Calculated properties

## orthorhombic PdNi3Si4 (Amm2, no. 38), -1% biaxial strain in the (100) plane
r2SCAN results
d_max from Si to its first coordination shell: 2.864 angstrom
strain component in the direction normal to (100): 1.258 %

## tetragonal potassium gallium disulfide (KGaS2) (I4/mcm, no. 140)
PBEsol results
orientationally averaged effective hole mass (harmonic average): 0.909 m0
G_Hill: 19.04 GPa
Hill-averaged Young's modulus: 47.20 GPa
elastic stiffness coefficient c11: 52.25 GPa
elastic stiffness coefficient c12: 14.63 GPa

## orthorhombic trifluorophosphine sulfide (PSF3) (Pmn21, no. 31), at 1.5 GPa
r2SCAN+D4 results
computed min. direct gap: 5.299 eV

## hexagonal NaLuO2 (P63/mmc, no. 194)
DSH results
computed min. direct gap: 7.095 eV

## monoclinic strontium acetylide
PBEsol results
ω_max(Γ) of the simulation cell: 1875 cm⁻¹

## rhombohedral Mg2Cd3S3Se2 (R3m, no. 160), +3% biaxial strain in the (0001) plane
optB88-vdW results
computed E_gap: 0.89 eV

## rhombohedral NaZr2PTe2 (R-3m, no. 166)
PBEsol results
K_0: 60 GPa

## L12 NbRu3, -2.4% biaxial strain in the (111) plane, other dimensions held
PET-OMat-S (machine-learned potential) results
lowest optical phonon frequency at Γ (imaginary shown as negative): 128.1 cm⁻¹

## tetragonal W3NbSi8 (P4/mmm, no. 123)
HSE06 results
computed E_gap: 0.00 eV

## n = 3 Ruddlesden–Popper Sr4Ti3O10, -0.5% biaxial strain in the (001) plane
PBEsol results
elastic strain energy: 0.656 meV per atom
mean in-plane stress σ_∥ (positive = tensile): -1.707 GPa

## monoclinic Ba2LaTaO6 (C2/m, no. 12)
r2SCAN+D3(BJ) results
one-third of the trace of the high-frequency dielectric tensor: 4.316
directionally averaged long-wavelength refractive index: 2.078

## tetragonal ZrAgZn2 (P4/mmm, no. 123)
r2SCAN results
D_calc: 7.869 g cm⁻³
average nearest-neighbor distance: 2.844 angstrom
length of lattice vector a: 4.380 angstrom
length of lattice vector c: 3.629 angstrom
mean distance d_avg of the 12 nearest atoms from the Zn site: 2.928 angstrom